[the Bethe-Salpeter equation (on r²SCAN's bands)] trigonal KLi₂NbO₄ [P3₁21]: BSE binding energy of the lowest singlet exciton = 2.198 eV, energy of the first bright exciton relative to the lowest singlet exciton = 458 meV, energy of the first non-dark singlet exciton relative to the lowest singlet = 145 meV, first bright exciton's total oscillator strength = 0.18 per nm³, lowest bright exciton oscillator strength for optimally polarised light = 0.3 per nm³, ΔEST = 190.2 meV
[the Bethe-Salpeter equation (on r²SCAN's bands)] trigonal Be₂F₈KLiNa₂ [P-3m1]: BSE binding energy of the lowest singlet exciton = 1.928 eV, energy of the first bright exciton relative to the lowest singlet exciton = 0.000 meV, energy of the first non-dark singlet exciton relative to the lowest singlet = 0.000 meV, first bright exciton's total oscillator strength = 2.20 per nm³, lowest bright exciton oscillator strength for optimally polarised light = 3.3 per nm³, ΔEST = 245.8 meV
[the Bethe-Salpeter equation (on r²SCAN's bands)] trigonal Cs₃Bi₂Cl₉ (cesium nonachlorodibismuthate) [P-3m1], gap: HSE06: BSE binding energy of the lowest singlet exciton = 0.551 eV, energy of the first bright exciton relative to the lowest singlet exciton = 0.000 meV, ΔEST = 569.5 meV
[the Bethe-Salpeter equation (on r²SCAN's bands)] triclinic Hf₅Lu₂O₁₃ [P1]: BSE binding energy of the lowest singlet exciton = 0.758 eV, energy of the first bright exciton relative to the lowest singlet exciton = 296 meV, first bright exciton's total oscillator strength = 0.19 per nm³, lowest bright exciton oscillator strength for optimally polarised light = 0.6 per nm³, ΔEST = 43.5 meV